First-principles data

Compound, Space group, System, Method, ΔE(BEEF-vdW) vs. the trial's reported lower-lying structure [meV/atom]
LiGaGe, P63mc, compare: structure, BEEF-vdW against the same structure relaxed again, 23